When a hexagonal CaYRh4Sn2(11-20) slab in P-6m2 (8.9 Å slab) is calculated with HSE12, the work function is 3.84 eV. When rhombohedral Sc3GaAlN5 in R3m is calculated with TASK, the theoretical widest gap near the Fermi level is 1.536 eV and the theoretical gap between filled and empty levels is 1.536 eV. We ran DFT (r2SCAN) on Sn substituting for Ga (next to 3 As and 1 P) in Ga3AlPAs3 in Pmm2 (1 in 12) and found that its substitution energy is 1.91 eV. When a two-dimensional (2D) nanosheet of trigonal LaGeI in P-3m1 (number of layers: 1) is calculated with rVV10 (remark: doubtful), the work function is 4.19 eV. We ran BEEF-vdW on hexagonal CoNi in P-6m2 and found that its volume is 11.0 Å³/atom. We ran hybrid DFT (HSE06) on a neutral In antisite on the Al site (In_Al) in monoclinic In3AlSb4 in Pm (periodic cell with 32 atoms) and found that its theoretical widest gap near the Fermi level is 0.642 eV and its theoretical gap between filled and empty levels is 0.642 eV. We ran MACE-MPA-0+D3(BJ) (machine-learned potential) on As-site Se (Se_As) in orthorhombic Al3BP3As in Pmm2 (1 out of 4) and found that its substitution energy is -0.68 eV. When Ni substituting for Nb in KNbO3 in P4mm (16.7% Ni) is calculated with hybrid DFT (HSE06), the theoretical gap between filled and empty levels is 0.000 eV. We ran DFT (PBEsol) on rhombohedral Rb4BeP2 in R-3m and found that its theoretical smallest direct gap is 1.136 eV. We ran HSE06+D3(BJ) on orthorhombic Fe2NiTe2 in Ibam and found that its density of states within about 0.2 eV of the Fermi level is 0.233 states/eV per atom, its spin polarisation near the Fermi level is 5.53 % and its largest spin moment on one atom is 3.373 μB. We ran DFT (r2SCAN) on a trigonal Fe2Co3Ge(10-10) slab in P-3m1 (3.4 Å slab) (remark: doubtful) and found that its density of states within about 0.2 eV of the Fermi level is 0.733 states/eV per atom and its spin polarisation near the Fermi level is -21.22 %. We ran N12 on a rhombohedral Hg2Zn3SeTe4(11-20) slab in R3m (6.5 Å slab) and found that its ionization energy is 4.99 eV. We ran HISS on an orthorhombic CaNi2P4(010) slab in Fddd (9.2 Å slab) and found that its work function is 4.16 eV. When orthorhombic PdNi2P in Cmcm is calculated with DFT (r2SCAN), the lattice constant a is 3.461 Å, the lattice constant b is 8.433 Å, the lattice constant c is 6.484 Å, the density is 8.942 g/cm³, the mean distance to the nearest neighbour is 2.267 Å and the shortest distance between two atoms is 2.226 Å. When K substituting for Ti in ilmenite-type NiTiO3 (1 in 8) is calculated with DFT (PBEsol) (remark: not the ground state; doubtful), the theoretical widest gap near the Fermi level is 0.238 eV. We ran PBEsol+DMFT on a neutral Ni vacancy (V_Ni) (next to 2 Ge and 10 Ni) in tetragonal Ni8Ge in I4/mmm (periodic cell with 27 atoms) and found that its largest lasting moment of a d shell in the paramagnet is 0.312 μB and its largest instantaneous moment of a d shell is 1.035 μB. We ran DFT (PBEsol) on neutral interstitial H (H_i) in tetragonal YCo4Ga8 in I4/mmm (vs. pure elements, 26 atoms/cell) and found that its formation energy is 0.02 eV. When Mg-site Al (Al_Mg) in cubic Mg6SiO8 in Fm-3m (1 out of 12) is calculated with PBEsol+D3, the theoretical widest gap near the Fermi level is 4.568 eV and the theoretical gap between filled and empty levels is 0.000 eV. When Ta2Te3 in P21/m is calculated with r2SCAN+D3(BJ)+SOC (remark: doubtful: it includes the strain energy of another functional's geometry), the formation energy is -0.35 eV/atom. We ran PET-OMat-S (machine-learned potential) on a neutral Sn vacancy (V_Sn) in tetragonal Y2InSn2 in P4/mbm (vs. pure elements, 30 atoms/cell) and found that its formation energy is 1.10 eV. When a neutral W vacancy (V_W) in cubic Ta2WMo in Fm-3m (periodic cell with 32 atoms) is calculated with hybrid DFT (HSE06), the density of states within about 0.4 eV of the Fermi level is 0.662 states/eV per atom. We ran DFT (PBEsol) on the (100) surface of YZrBi in I4/mmm (6.4 Å film) (remark: doubtful) and found that its density of states within about 0.2 eV of the Fermi level is 1.593 states/eV per atom. We ran hybrid DFT (HSE06) on the (11-20) surface of MgHgZn2S4 in R3m (9.8 Å film) and found that its theoretical smallest direct gap is 2.712 eV. We ran DFT (PBEsol) on hexagonal Ge5Si in P-62m and found that its volume is 22.2 Å³/atom.